Simulation summary

Calculations on Pd on La's site in rhombohedral LaAlO3 [R-3c] with DD-RSH-CAM (remark: less sure for a partly filled d or f shell; r2SCAN misplaces the host's 4f levels; the host's gap may be too wide) yield an ε(+1/0) − Ev of 1.34 eV, an Ec − ε(+1/0) of 5.08 eV, an ε(0/-1) − Ev of 2.14 eV, an Ec − ε(0/-1) of 4.28 eV, an ε(-1/-2) − Ev of 3.10 eV and an Ec − ε(-1/-2) of 3.32 eV.
With HSE, we obtain for P on Si's site next to a vacancy of Si in 4H-SiC [P63mc] (on the hexagonal site of Si and the quasi-cubic site of Si, net spin 1 μB at charge -2 and 0 μB at charge -3) an ε(-2/-3) − Ev of 2.72 eV and an Ec − ε(-2/-3) of 0.42 eV.
With r²SCAN, we obtain for a vacant Ga site neighboring C at the As position (Va_Ga–C_As) in gallium arsenide (total magnetic moment 0 μB for q = 0 and 1 μB for q = -1, metastable configuration at q = -1) (remark: the same atoms are lower as another defect; the pair isn't bound at some charges; this method missed its lab check) an ε(0/-1) − Ev of 0.85 eV and an Ec − ε(0/-1) of 0.11 eV.
Calculations on interstitial K in GaAlSb2 [P-4m2] (an ordered alloy) with DD-RSH-CAM + a hydrogenic model with r2SCAN's band mass (remark: a lower state may be missing; spin-orbit coupling matters here, and is left out; this method missed its lab check) yield an ε(+1/0) − Ev of 1.15 eV and an Ec − ε(+1/0) of 0.01 eV.
With HSE, we obtain for La substitutional at the Mo site of freestanding single-layer 2H-MoSe2 (remark: such values missed their lab check) an ε(+1/0) − Ev of -0.13 eV, an Ec − ε(+1/0) of 2.11 eV, a defect level ε(+1/0) with respect to the vacuum level of -5.85 eV, an ε(0/-1) − Ev of 0.97 eV, an Ec − ε(0/-1) of 1.01 eV and a defect level ε(0/-1) with respect to the vacuum level of -4.75 eV.
With r²SCAN, we obtain for N on O's site in amorphous Ga-Zn oxide (Ga:Zn = 2:1) (at an O site originally bonded to Ga at 1.82 Å, Ga at 1.95 Å, Zn at 1.98 Å) (remark: a learned potential made the glass; not checked against measurements, and a related check on crystals missed; one site in one model) an ε(+1/-1) − Ev of 1.32 eV.
Calculations on P at the N position neighboring Fe at the Ga position (P_N–Fe_Ga) in gallium nitride (energetically preferred configuration in each charge state) with HSE (remark: not checked against measurements) yield an ε(+1/0) − Ev of 0.94 eV, a dε(+1/0)/dP, referenced to the VBM of 9 meV/GPa and a pressure coefficient of EC − ε(+1/0) of 29 meV/GPa.
With DD-r2SCAN, we obtain for S at the O position (S_O) in ordered Hf0.5Zr0.5O2 [Pc, #7] (1Hf+2Zr-coordinated O site (mean 2.11 Å), net spin polarization 0 μB in the 0 charge state and 1 μB in the -1 charge state, 0 state taken in its metastable configuration) an ε(0/-1) − Ev of 5.71 eV and an Ec − ε(0/-1) of 0.62 eV.